DFT (r2SCAN) predicts that V12Fe3Ni [Pmmm, no. 47] has a log moment slope with log volume of 8.51 and a hydrostatic bulk modulus of 175 GPa.

DFT (r2SCAN) gives Cu7Cd4As [Pnnm, no. 58] a field gradient Vzz (As) of -3.43 ×10²¹ V/m², a field gradient's asymmetry (As) of 0.03, a quadrupole coupling size (As) of 25.8 MHz and a highest NQR line (As) of 12.9 MHz.

DFT (r2SCAN) predicts that Cs3CeF7 [Cm, no. 8] has an energy above hull of 0.0 meV/atom, a cohesive energy of 4.60 eV/atom and a density of 4.17 g/cm³.

r²SCAN+rVV10 gives Ag3TeSe3Br [R3m] an energy above hull of 28 meV/atom, a cohesive energy of 2.85 eV/atom, a density of 5.73 g/cm³ and a formation energy with spin-orbit coupling of -0.141 eV/atom.

DFT (r2SCAN) gives Sr3Tl2Pb [Cmmm, no. 65] a mean Bader basin volume (Sr) of 22.0 Å³, a mean Bader basin volume (Tl) of 44.4 Å³ and a mean Bader basin volume (Pb) of 49.0 Å³.

r²SCAN + spin-orbit coupling gives Pb4GaSb3O13 [R3m, no. 160] a valence spin splitting of 1 meV and a conduction spin splitting of 0.00 meV.

r²SCAN+rVV10 gives Cu2MgSiTe4 [I-42m] a bulk over shear modulus of 2.45, a longitudinal sound speed of 4.03 km/s, a transverse sound speed of 2.07 km/s, a mean sound speed of 2.32 km/s, a Debye temperature of 229 K and a minimum lattice thermal conductivity of 0.50 W/(m K).

r²SCAN + spin-orbit coupling predicts that NbBr2F2 [Immm, no. 71] has a r2SCAN gap with the coupling of 1.97 eV.

DFT (r2SCAN) gives CaAl3Ge [I4mm, no. 107] an electrons per atom (filled shells, Al 3p) of 2.3, a band centre from the Fermi level (filled shells, Al 3p) of -3.96 eV, an electrons per atom (filled shells, Ge 4s) of 1.4, a band centre from the Fermi level (filled shells, Ge 4s) of -9.11 eV, an electrons per atom (filled shells, Ge 4p) of 3.3 and a band centre from the Fermi level (filled shells, Ge 4p) of -3.74 eV.

DFT (r2SCAN) gives BaSrCuSi3 [Fmmm] an elastic constant (C44) of 34.2 GPa, an elastic constant (C55) of 61.6 GPa and an elastic constant (C66) of 42.4 GPa.

r²SCAN+rVV10 gives C12H10O16Tb2 [P-1, no. 2] an electrons per atom (filled shells, O 2p) of 4.8 and a band centre from the valence band top (filled shells, O 2p) of -3.32 eV.

DFT (r2SCAN) gives Tl2SrPbO6 [R3, no. 146] a r2SCAN gap without the coupling of 0.37 eV.

r²SCAN+rVV10 predicts that K3Sc3PaS8 [R-3m, no. 166] has an effective density of valence states at 300 K of 5.2e+20 per cm³, a distance to the next valence band of its spin of 2.22 eV and a distance to the valence top of the other spin of 2.15 eV.

DFT (r2SCAN) predicts that Sr3In8Sn3 [Immm] has a resistivity times mean free path along worst axis of 32.8 ×10⁻¹⁶ Ω m².

r²SCAN+rVV10 predicts that C20H24N2O6 [P-1] has a mean Bader charge (C) of 0.36 e, a mean Bader charge (H) of 0.12 e, a mean Bader charge (O) of -1.24 e and a mean Bader charge (N) of -1.32 e.

DFT (r2SCAN) gives Ho5Ni2Bi [I4/mcm] a colour CIELAB (L*) of 76, a colour CIELAB (a*) of 1, a colour CIELAB (b*) of 8 and a colour CIELAB (C*) of 8.

DFT (r2SCAN) gives Sr2AuAl6Si4 [R-3m, no. 166] an electrons per atom (filled shells, Au 5d) of 9.5, a band centre from the Fermi level (filled shells, Au 5d) of -6.40 eV, an electrons per atom (filled shells, Al 3p) of 2.1, a band centre from the Fermi level (filled shells, Al 3p) of -4.16 eV, an electrons per atom (filled shells, Si 3p) of 3.5 and a band centre from the Fermi level (filled shells, Si 3p) of -2.58 eV.

DFT (r2SCAN) gives YbGa2 [P63/mmc, no. 194] an absorption of a small sphere in water (400 to 700 nm) of 9.7 μm²/μm³ and an absorption of a small sphere in water (700 to 1350 nm) of 4.2 μm²/μm³.

r²SCAN+rVV10 predicts that LiInPaBr6 [P-31c, no. 163] has a sizes of spin moments (with spin-orbit coupling, Pa) of 0.90 μB and a net spin moment (with spin-orbit coupling) of 0.93 μB per formula unit.

DFT (r2SCAN) predicts that ZrFeBC [P4/nmm, no. 129] has a resistivity times mean free path along worst axis of 44.9 ×10⁻¹⁶ Ω m².

r²SCAN+rVV10 predicts that Ba2UTe4 [Pbam, no. 55] has a formation energy of -1.6 eV/atom.

DFT (r2SCAN) predicts that Sc6PdIn3 [P21/m, no. 11] has a nearest neighbours (Sc–Pd) of 2.59 Å, a nearest neighbours (Sc–In) of 2.94 Å and a nearest neighbours (Sc–Sc) of 3.12 Å.

DFT (r2SCAN) predicts that Mg2RhSi [P63/mmc, no. 194] has a mean Bader basin volume (Mg) of 6.4 Å³, a mean Bader basin volume (Rh) of 33.3 Å³ and a mean Bader basin volume (Si) of 20.6 Å³.

r²SCAN+rVV10 predicts that Sr3GeO [Pnma] has a bulk over shear modulus of 1.39, a longitudinal sound speed of 4.67 km/s, a transverse sound speed of 2.83 km/s, a mean sound speed of 3.13 km/s, a Debye temperature of 317 K and a minimum lattice thermal conductivity of 0.67 W/(m K).